According to r2SCAN+rVV10, HfO2 in the polar orthorhombic (Pca2₁) phase with anion-site N (3.12%) and compensating vacancies on 1.56% of the O sites ((001) film, 0% biaxial strain, Hf32O61N2 supercell, uniform switching with O crossing the cation planes via Pbcm) has a V/N_cation at the transition state of 32.67 Å3 and a calculated band-gap energy (at the transition state) of 3.12 eV. According to r2SCAN+rVV10, polar orthorhombic (Pca21) ZrO2 with uncompensated vacancies on 3.12% of the O sites ((111) film at -2% biaxial strain, Zr32O62 cell, lowest unconstrained path found for polarization reversal in 32 formula units) has a V/N_cation at the transition state of 33.13 Å3 and a calculated band-gap energy (at the transition state) of 1.65 eV. According to r2SCAN+rVV10, zinc blende ZnO with Mn on 4.17% of the cation sites (stress-free, one quasi-random Zn46Mn2O48 cell) has a crystal volume per cation-sublattice site of 23.49 Å3 and a total magnetic moment of the cell (spin only, ferromagnetic initialization) of 10 Bohr magnetons. At the r2SCAN+rVV10 level, wurtzite-type Al0.67Sc0.33N doped with zinc on 8.33% of the cation sites and oxygen on 8.33% of the anion sites (zero stress, single Al28Sc16Zn4N44O4 SQS, lowest-energy unconstrained switching path found, 48 f.u. reversed) shows a V/N_cation at the transition state of 23.04 Å3, a c/a ratio at the saddle point of 1.447 and a calculated band-gap energy (at the transition state) of 2.56 eV.